Q: What does DD-r²SCAN give for a La_Hf-Y_Hf pair in hafnium(IV) silicate (HfSiO4) (space group I41/amd, #141) (most favourable atomic arrangement for each defect charge) (remark: the supercell may bias an open shell's anisotropy; not checked against measurements)?
A: The slope of defect formation energy vs. (001) biaxial tensile strain, charge state -1, Fermi level at VBM is -504 meV/%, the dE_f/dε for uniaxial stress ∥ [100] (ε > 0 in tension, q = -1, E_F = E_VBM, min. over orientations) is -255 meV/% and the max ∂E_form/∂ε for [100] uniaxial stress, tension positive, maximum taken over orientations, charge state q = -1, ε_F = VBM is -222 meV/%.

Q: What does r2SCAN meta-GGA give for a Mg_Al-N_O pair in corundum (aluminium oxide) (most favourable atomic arrangement for each defect charge) (remark: the supercell may bias an open shell's anisotropy; not checked against measurements)?
A: The biaxial strain coefficient of the formation energy, (001) plane, tensile strain positive, charge state q = 0 is -167 meV/%, the strain derivative of the defect formation energy for uniaxial stress along [100] (tensile strain positive), charge state 0, minimum over defect orientations is -77 meV/% and the rate of change of the formation energy with uniaxial-stress tensile strain along [100], q = 0, highest value over orientations is -46 meV/%.